{"compound": "diamond (carbon)", "system": "Fe interstitial (Feᵢ), N_defect = 1e20 cm^-3, charge state +2, free-carrier scattering omitted", "method": "r2SCAN + T-matrix and Boltzmann transport", "remark": "this method missed its lab check on dopants that give free carriers", "lattice thermal conductivity at 300 K with a boundary scattering length of 20 nm [W/m-K]": 53.3, "lattice thermal conductivity at 300 K with a boundary scattering length of 100 nm [W/m-K]": 113, "lattice thermal conductivity at 300 K with a boundary scattering length of 1000 nm [W/m-K]": 169}
{"compound": "cubic boron nitride", "space_group": "F4̄3m", "system": "Ti interstitial (Tiᵢ), neutral, defect concentration 1 × 10²⁰ cm⁻³", "method": "r2SCAN + T-matrix and Boltzmann transport", "remark": "this method missed its lab check", "lattice thermal conductivity at 300 K with a boundary scattering length of 20 nm [W/m-K]": 46.3, "lattice thermal conductivity at 300 K with a boundary scattering length of 100 nm [W/m-K]": 93.2, "lattice thermal conductivity at 300 K with a boundary scattering length of 1000 nm [W/m-K]": 153}
{"compound": "rhombohedral IGZO", "space_group": "R3m", "system": "Be substitutional on Ga (Be(Ga)), modeled as ordered, net charge +1 per defect, ignoring phonon scattering by free carriers, mean over all directions", "method": "PBEsol (partly with r2SCAN force constants) + T-matrix and Boltzmann transport", "remark": "the same calculation in r2SCAN missed its lab check on dopants that give free carriers; the defect's scattering is probably a little low; the real, disordered material conducts heat much less well", "phonon thermal conductivity at 300 K and a defect density of 1 × 10¹⁷ cm⁻³ [W/m-K]": 22.7, "κ_L at 300 K with 1 × 10¹⁸ defects/cm³ [W/m-K]": 22.6, "phonon thermal conductivity at 300 K and a defect density of 1 × 10¹⁹ cm⁻³ [W/m-K]": 21.7, "κ_L at 300 K with 1 × 10²⁰ defects/cm³ [W/m-K]": 17.3, "lattice thermal conductivity at 300 K for a defect concentration of 1 × 10²¹ cm⁻³ [W/m-K]": 10.0}
{"compound": "4H-SiC", "space_group": "P63mc", "system": "Al on C's site, 4H polytype, hexagonal (h) C site, charge +3, 2 unpaired electrons, Al relaxed off the site, like an interstitial beside a vacancy, no free-carrier scattering, averaged over directions", "method": "r2SCAN + T-matrix and Boltzmann transport", "remark": "this method missed its lab check on dopants that give free carriers; the defect's scattering is probably a little low; leaves out scattering by the defect's spin or reorientation; rough, as it's largely extrapolated to long waves", "lattice thermal conductivity at 300 K for a defect concentration of 1 × 10²¹ cm⁻³ [W/m-K]": 61.8}
{"compound": "β-trisilicon tetranitride", "space_group": "P6₃/m", "system": "Pt interstitial (Ptᵢ), isotropic average, with 1e20 neutral defects per cm³", "method": "r2SCAN + T-matrix and Boltzmann transport", "remark": "this method missed its lab check; may not be converged in the phonon mesh; the change in the bonds probably reaches beyond the atoms calculated; this method makes the pure crystal's conductivity far too high", "lattice thermal conductivity at 300 K with a boundary scattering length of 20 nm [W/m-K]": 20.6, "lattice thermal conductivity at 300 K with a boundary scattering length of 100 nm [W/m-K]": 45.6, "lattice thermal conductivity at 300 K with a boundary scattering length of 1000 nm [W/m-K]": 80.2}
{"compound": "wurtzite ZnO", "space_group": "P63mc", "system": "interstitial C, charge +1, 1 unpaired electron, no free-carrier scattering, averaged over directions", "method": "HSE06 (partly with r2SCAN force constants) + T-matrix and Boltzmann transport", "remark": "the same calculation in r2SCAN missed its lab check on dopants that give free carriers; the defect's scattering is probably a little low; leaves out scattering by the defect's spin or reorientation; from a small supercell, whose images affect the defect strongly; rough, as an atom is too loosely held to be harmonic", "phonon thermal conductivity at 300 K and a defect density of 1 × 10¹⁷ cm⁻³ [W/m-K]": 54.1, "κ_L at 300 K with 1 × 10¹⁸ defects/cm³ [W/m-K]": 53.7, "phonon thermal conductivity at 300 K and a defect density of 1 × 10¹⁹ cm⁻³ [W/m-K]": 50.0, "κ_L at 300 K with 1 × 10²⁰ defects/cm³ [W/m-K]": 35.0, "lattice thermal conductivity at 300 K for a defect concentration of 1 × 10²¹ cm⁻³ [W/m-K]": 15.4}
{"compound": "α-aluminium oxide", "system": "Co interstitial (Coᵢ), charge state +1, 2 unpaired electrons, free-carrier scattering neglected, directionally averaged", "method": "r2SCAN + T-matrix and Boltzmann transport", "remark": "this method missed its lab check on dopants that give free carriers; the defect's scattering is probably a little low; leaves out scattering by the defect's spin or reorientation", "phonon thermal conductivity at 300 K and a defect density of 1 × 10¹⁷ cm⁻³ [W/m-K]": 39.5, "κ_L at 300 K with 1 × 10¹⁸ defects/cm³ [W/m-K]": 39.4, "phonon thermal conductivity at 300 K and a defect density of 1 × 10¹⁹ cm⁻³ [W/m-K]": 38.0, "κ_L at 300 K with 1 × 10²⁰ defects/cm³ [W/m-K]": 30.1, "lattice thermal conductivity at 300 K for a defect concentration of 1 × 10²¹ cm⁻³ [W/m-K]": 15.6}
{"compound": "monoclinic gallia", "system": "Pd substitutional on Ga (Pd(Ga)), direction-averaged, octahedral Ga position, defect charge +1, N_defect = 1 x 10^20 cm^-3, carrier scattering of phonons omitted", "method": "r2SCAN + T-matrix and Boltzmann transport", "remark": "this method missed its lab check on dopants that give free carriers", "lattice thermal conductivity at 300 K with defect scattering from the mass difference only [W/m-K]": 18.2}
{"compound": "indium(III) phosphide", "system": "C interstitial (Cᵢ), +2 charge state, excluding phonon scattering by free carriers", "method": "PBEsol (partly with r2SCAN force constants) + T-matrix and Boltzmann transport", "remark": "the same calculation in r2SCAN missed its lab check on dopants that give free carriers; the defect's scattering is probably a little low; rough, as it's largely extrapolated to long waves; from a small supercell, whose images affect the defect strongly", "lattice thermal conductivity at 300 K for a defect concentration of 1 × 10²¹ cm⁻³ [W/m-K]": 4.34}
{"compound": "wurtzite GaN", "space_group": "P63mc", "system": "B on N's site, charge -1, 1 unpaired electron, no free-carrier scattering, 1e20 defects/cm³, averaged over directions", "method": "HSE06 (partly with r2SCAN force constants) + T-matrix and Boltzmann transport", "remark": "the same calculation in r2SCAN missed its lab check on dopants that give free carriers; leaves out scattering by the defect's spin or reorientation; the change in the bonds probably reaches beyond the atoms calculated; from a small supercell, whose images affect the defect strongly", "lattice thermal conductivity at 300 K with defect scattering from the mass difference only [W/m-K]": 238}
{"compound": "indium(III) arsenide", "system": "Mg interstitial (Mgᵢ), +2 charge state, excluding phonon scattering by free carriers", "method": "PBEsol (partly with r2SCAN force constants) + T-matrix and Boltzmann transport", "remark": "the same calculation in r2SCAN missed its lab check on dopants that give free carriers; the defect's scattering is probably a little low; the host's gap nearly or wholly closes in this functional", "phonon thermal conductivity at 300 K and a defect density of 1 × 10¹⁷ cm⁻³ [W/m-K]": 20.8, "κ_L at 300 K with 1 × 10¹⁸ defects/cm³ [W/m-K]": 20.7, "phonon thermal conductivity at 300 K and a defect density of 1 × 10¹⁹ cm⁻³ [W/m-K]": 19.5, "κ_L at 300 K with 1 × 10²⁰ defects/cm³ [W/m-K]": 14.5, "lattice thermal conductivity at 300 K for a defect concentration of 1 × 10²¹ cm⁻³ [W/m-K]": 7.88}
{"compound": "wurtzite AlN", "space_group": "P63mc", "system": "C on N's site, charge +5, C relaxed off the site, like an interstitial beside a vacancy, no free-carrier scattering, averaged over directions", "method": "r2SCAN + T-matrix and Boltzmann transport", "remark": "this method missed its lab check on dopants that give free carriers; the defect's scattering is probably a little low; rough, as it's largely extrapolated to long waves", "lattice thermal conductivity at 300 K for a defect concentration of 1 × 10²¹ cm⁻³ [W/m-K]": 29.6}
{"compound": "indium(III) nitride", "system": "Y substitutional on In (Y(In)), isotropic average, with 1e20 neutral defects per cm³", "method": "HSE06 (partly with r2SCAN force constants) + T-matrix and Boltzmann transport", "remark": "the same calculation in r2SCAN missed its lab check", "lattice thermal conductivity at 300 K with defect scattering from the mass difference only [W/m-K]": 113, "κ_lat at 300 K with the defect modeled as a pure force-constant perturbation [W/m-K]": 107}